Computed values

AlAs in #216, recoiling Al atom, 144-atom simulation box at 0 K, one trajectory at recoil energy 22.6 eV, 4 bonded As neighbours, knock-on along [-1 -0.72 0.65] at 11° to the direction towards one of them, As atom 2.4 Å forward along the recoil axis and 0.5 Å off it by PBEsol on r2SCAN geometries (remark: not checked against measurements) -> stored energy E_stored of the displacement damage after structural relaxation 6.65 eV
amorphous In-Ga mixed oxide with a molar In-to-Ga ratio of 2:1, O atom (neighbours Ga at 1.95 Å (which has 5 O), In at 2.11 Å (5 O), Ga at 2.17 Å (4 O), In at 2.26 Å (6 O); 2.43 Å from the defect) at an O vacancy with one H 2.8 Å away (charge -1; as H on metal; the missing O was bonded to 2 In and 2 Ga; the metals nearest to the vacant site are In at 1.8 Å, Ga at 1.9 Å, In at 2.2 Å, Ga at 2.5 Å and Ga at 3.6 Å) by r²SCAN (remark: such values missed their lab check; a learned potential made the glass; metals trap two of the electrons, and in HSE06 such forms are almost never as stable as charge +1; includes a lasting rearrangement of the glass) -> ¹⁷O quadrupole coupling constant (C_Q) 2.49 MHz, asymmetry ηQ of the quadrupole coupling tensor 0.77
gaseous CF3CF=CH2, name: 2,3,3,3-tetrafluoropropene by binary-encounter-Bethe (BEB) theory on G0W0 levels//ωB97X-D3(BJ) (remark: not checked against measurements) -> electron energy at the peak of the ionisation cross section 106 eV
monoclinic Ga2O3, H_i–C_O pair, at the O site with 3 Ga neighbors (average distance 1.91 Å), spin moment 1 μB in the 0 charge state and 0 μB in the -1 charge state by DD-r2SCAN (remark: one charge is never the lowest (negative U)) -> mass-weighted lattice relaxation ΔQ between the 0 and -1 charge states 2.34 amu^½ Å, largest single-atom relaxation between charge states 0 and -1 0.15 angstrom
ordered ZnSe0.25S0.75 in #215, Bi_Se, ordered structure, atoms exchanged with the bulk elements by r2SCAN with HSE06 band edges (remark: not checked against measurements) -> defect formation enthalpy with the Fermi energy at midgap 3.80 eV, favoured charge state with the Fermi energy at the middle of the band gap 0.00 e
H3PO4 attack on an In(OH)2(H2O)-NH2 cluster representing InN with In–N bond rupture in aqueous medium, 1 M etchant, 3 more waters treated explicitly, bond from the metal to the incoming group forms first by r2SCAN-D4/SMD//B3LYP-D4 (remark: this method missed its lab check; the metal has fewer neighbors than in many solids, so may react far more easily than its film; the metal may hold too few waters; ωB97M-V's barriers on metals are below measured ones) -> Δ‡G at 25 °C (greatest increase from the reactants or any preceding local minimum) 55.4 kJ/mol, log10 of the reaction rate per bond in 1/s from the Eyring equation at 25 °C with 1 M etchant 3.1
HfCpCl adsorbed on Si-terminated HfSi(210) (axes b < c < a) by r2SCAN+rVV10//rev-vdW-DF2 (remark: the same calculation in rev-vdW-DF2 missed its lab check) -> E_f (vs. Hf(s), CH4(g), HCl(g), H2(g)) 2.11 eV
GaAs (F-43m) with Hg on 6.25% of the Ga sites (1.4×10²¹ cm⁻³), periodic array of neutral dopants, at the undoped r2SCAN lattice, no spin-orbit coupling by TASK on r2SCAN geometries (remark: not checked against measurements) -> free-hole count per dopant 1
one iridium atom substituting for silicon in the uppermost plane of the silicon-terminated (112) face of tetragonal WSi2, relaxed Ir position: off-site by rev-vdW-DF2 (remark: metastable, as the impurity lies over 1 eV lower away from the site) -> height h of Ir above the top atoms of the bare surface -0.42 angstrom, Ir offset from the lattice site 0.99 angstrom, d_min(Ir–Si) 2.29 angstrom, d_min(Ir–W) 2.59 angstrom, Bader charge of the iridium atom -1.51 e, maximum host-atom displacement 0.52 angstrom
amorphous Ga-Zn mixed oxide with a molar Ga-to-Zn ratio of 1:1, O atom (of a hydroxyl; neighbours Ga at 1.90 Å (which has 4 O), Zn at 2.14 Å (4 O), Zn at 2.33 Å (4 O); H at 0.989 Å; 0.99 Å from the defect) at interstitial H (charge +1; as a hydroxyl; nearest metals Ga at 2.4 Å, Ga at 2.6 Å, Zn at 2.6 Å, Zn at 2.6 Å and Zn at 2.6 Å), broadening of 1 eV, energy axis shifted so the ZnO peak matches experiment by r2SCAN with half a core hole (remark: such values missed their lab check; a learned potential made the glass; includes a lasting rearrangement of the glass) -> E_onset (O K-edge, σ = 0.25 Mb) 533.66 eV, absorption-weighted mean photon energy ⟨E⟩ at the O K edge from 528 to 548 eV 540.21 eV, photon energy at the only peak of the oxygen K-edge X-ray absorption spectrum 539.3 eV
clean GaAs(110), reaction AsH3(g) → AsH2* + H* (dissociative adsorption; AsH2 goes to the Ga atom and H to the As atom) at two top atoms that face each other across a trough (bare Ga and bare As), 1.35 nm² cell by r2SCAN+rVV10 -> q_Bader of the reacting Ga atom at the TS 0.72 e, q_Bader of the reacting H atom at the TS 0.03 e
4H-SiC, V_C–Sc_Si pair, 4H polytype, charge 0, spin 1/2, on the hexagonal site of C and the quasi-cubic site of Si, about Cs symmetry, nucleus: Si with 4 C at 1.88 to 1.89 Å, 6.28 Å from the atom with the most spin, mean of 2 alike by HSE -> Voronoi spin population of the atom 0.009 electrons, site-projected net spin of s character (PAW sphere) 0.002 electrons, local p-channel spin population (PAW-sphere projection) 0.003 electrons, d-orbital spin population in the atom's PAW sphere 0.001 electrons
chemisorbed H atom on acac-modified Ir(211) (ligand density 2.2 nm⁻²), 1.82 nm² cell, acac: acetylacetonate by rev-vdW-DF2 (remark: this method missed its lab check on clean surfaces; the clean surface's cell may differ in width) -> adsorption energy difference from the bare surface (positive if weaker) 0.30 eV
amorphous SiO2 with 4.1 OH per nm², C atom (in a molecule with no bond to the surface; bonded to 3 H and Si; one of 3 alike) of intact adsorbed SiMe3(NEt2), coverage 0.69 per nm² by r2SCAN ΔSCF on r2SCAN+rVV10 geometries (remark: not checked against measurements; one small patch, and a learned potential made the glass; the surface is metastable, as it has a lower form; at best metastable, as a reacted form is lower) -> core-level C 1s binding-energy shift (relative to C bonded to 3 H and Si in gaseous SiMe3(NEt2)) -0.01 eV, initial-state part of the C 1s shift (relative to C bonded to 3 H and Si in gaseous SiMe3(NEt2)) 0.66 eV
clean Si(111)-(2×2) with adatoms, reaction In(CH3)3(g) → In(CH3)2* + CH3* (dissociative adsorption; In(CH3)2 goes to the Si rest atom and CH3 to the Si adatom) at an adatom and the nearest rest atom (bare Si and bare Si), 1.54 nm² surface cell by HSE06-D3(BJ)//r2SCAN+rVV10 (remark: not checked against measurements) -> reactant adsorption energy (negative if bound) -1.27 eV, E(product) − E(separated reactants) -3.11 eV
rutile SnO2 in #136, vanadium substitutional on Sn, charge 0, spin 1/2, about D2h symmetry, nucleus: O with 1 V at 1.95 Å and 2 Sn at 2.10 Å, 1.95 Å from the atom with the most spin, mean of 2 alike by HSE -> smallest-magnitude principal value of the ¹⁷O hyperfine tensor 2.72 MHz, ¹⁷O A-tensor eigenvalue of intermediate magnitude 4.13 MHz, largest-magnitude principal value of the ¹⁷O hyperfine tensor 6.16 MHz, core-polarization contribution to the ¹⁷O isotropic hyperfine coupling constant -3.44 MHz
monoclinic ZrO2 in P21/c, Zn on Zr's site, net spin 0 μB at charge 0 and 1 μB at charge -1 by DD-r2SCAN (remark: one charge is never the lowest (negative U); from an extrapolated curve; such values missed their lab check) -> E_rel (q = 0, from the q = -1 geometry) 3.94 eV
gaseous SnCl4(PH3), name: tetrachloro(phosphine)tin by binary-encounter-Bethe (BEB) theory on Hartree-Fock orbitals with an ωB97M-V threshold (remark: this method missed its lab check) -> maximum total electron-impact ionization cross section 19.6 Å²
C_O with added H near the a-SiO2/a-InGaZnO4 interface, distance from interface 2 into the amorphous InGaZnO4: 2.5 Å by HSE (remark: one site in one model; its depth differs with its charge) -> net spin polarization N↑ − N↓ in charge state 0 1 μB, maximum on-site spin moment from Hirshfeld partitioning, on In, charge state 0 0.44 μB
Sb substituted at the Cu position in non-crystalline Cu50Zr50, site-averaged by PBEsol on r2SCAN geometries (remark: not checked against measurements; a learned potential made the glass; only 1 site gave a value; sites were chosen for an easy hop of the host's atom) -> barrier to jump into a neighbouring Cu vacancy 1.92 eV
hydroxylated h-La2O3(0001) with 10.0 OH nm⁻², O atom (bonded to C, and to La of the surface; accepting an H bond from O) of intact adsorbed acetylacetone (enol), surface coverage 0.83 nm⁻² by r2SCAN+rVV10 (remark: one of several forms of this termination; the surface is metastable, as it has a lower form; at best metastable, as a reacted form is lower; a bond of the surface opens) -> oxygen–carbon bond length 1.31 angstrom, interatomic distance of the O-La bond (adsorbate to substrate) 2.70 angstrom, H···acceptor distance of the hydrogen bond accepted from O 1.65 angstrom, height z (z = 0 at the top heavy atom of the adsorbate-free surface) 0.9 angstrom
gas-phase protolysis Rh(acac)(cod) + (CH3)2NNH2 → Rh(CH3N(CH3)NH)(cod) + Hacac, Hacac: acetylacetone (enol), acac: acetylacetonate, cod: 1,5-cyclooctadiene by PBE0-D3(BJ)//ωB97X-D3(BJ) (remark: the same calculation in ωB97M-V missed its lab check on transition metals' reaction enthalpies) -> enthalpy change from reactants to products at 298 K 87.0 kJ/mol
gas-phase dissociative electron attachment e⁻ + Mg(SiMe3)Cl → Mg(SiMe3) + Cl⁻ by r2SCAN-D4//ωB97X-D3(BJ) (remark: not checked against measurements) -> thermodynamic threshold energy at 0 K 1.26 eV
gas-phase ligand exchange via proton transfer TiBr4 + CH3C(O)OH → Ti(CH3C(O)O)Br3 + HBr by ωB97X-D3(BJ) -> length of the reacting Ti–Br bond in the first reactant 2.30 angstrom, Ti–Br Mayer bond order in the first reactant (reacting bond) 1.24, atomic charge of Ti in the first reactant from Hirshfeld population analysis 0.30 e, R_H–O (reacting bond in reactant 2) 0.97 angstrom, MBO(H–O) for the reacting bond in the second reactant 0.95